crystal & space group & system & theory & remark & theoretical band gap E$_g$ [eV] & measured \\
\hline
AgOF(010) surface & C2/m & 7.2 Å thick film & r²SCAN+D3(BJ) & doubtful: the cell's symmetry or starting geometry may have kept it from a lower structure & 0.00 & - \\
Ti4WCo3 & P4/mmm & (110) surface, 8.5 Å film & HSE & - & 0.00 & - \\
gallium monophosphide(001) surface & P4$_2$/mnm & 3.8 Å thick film & PBEsol+D3 & - & 2.18 & bulk GaP (zinc blende, F-43m): band gap = 2.26 eV (indirect) \\
SnSi8C & Cm & (010) surface, 5.6 Å film & HSE & doubtful: the run may have ended in a false, metastable or unconverged electronic or spin state & 0.00 & - \\
ordered CaAu$_5$Al$_{0.5}$Ga$_{0.5}$ & P$\bar{4}$m2 & - & LDA & - & 0.00 & - \\
trilithium niobate & I4/mmm & - & HSE & - & 2.69 & - \\
BiSF & P3m1 & atomically thin sheet, N = 3 layers & HSE06+D3 & - & 1.11 & - \\
Ni$_2$Co$_3$Ru$_2$(010) surface & Cm & 5.3 Å thick film & GGA-PBEsol & - & 0.00 & - \\
Co$_3$Si(100) surface & I4/mmm & 7.1 Å thick film & EV93 & - & 0.00 & bulk Co3Si (phase not stated): band gap = 0 eV (metallic, no gap) \\
In$_6$Ni$_4$La(001) surface & I$\bar{4}$2m & 9.5 Å thick film & HSE & - & 0.00 & - \\
1T-stannic selenide & - & - & HSEsol & - & 1.22 & band gap = 1.02 eV \\
MoCrY$_2$CSi$_2$(010) surface & Cm & 5.6 Å thick film & GGA-PBEsol & - & 0.00 & - \\
copper trifluoride & C2/m & atomically thin sheet, N = 2 layers & HSE06+D3 & - & 3.64 & - \\
Sc$_3$C(11$\bar{2}$0) surface & R$\bar{3}$m & 4.9 Å thick film & HSE & - & 0.00 & - \\
stibnite antimony(III) sulfide & Pnma & - & HSEsol & - & 1.75 & band gap = 1.7 eV (0 K) \\
Ag3Ga2 & - & (0001) film, about 11 Å thick, with Sn for the outermost Ga & HSE & - & 0.00 & - \\
SnNi2Se3 & P-3m1 & - & HSE & - & 0.00 & - \\
Cs$_2$GeCl$_5$Br & I4mm & - & LDA & - & 1.80 & - \\
Ga$_4$NiTi$_5$(110) surface & P4/mmm & 5.9 Å thick film & HISS & - & 0.00 & - \\
PbAuHo & F$\bar{4}$3m & - & WC & - & 0.00 & - \\
FrSeO2F & P21/m & (010) surface, 16.5 Å film & r²SCAN & doubtful: the cell isn't fully relaxed & 3.89 & - \\
In$_4$As$_3$PS$_8$Se$_8$ & C2 & - & HSE & - & 2.40 & - \\
AgAuZr$_4$ & P4/mmm & - & r²SCAN+rVV10+SOC & - & 0.00 & - \\
LaRhGa & P4/nmm & (100) surface, 10.7 Å film & HSE & - & 0.00 & - \\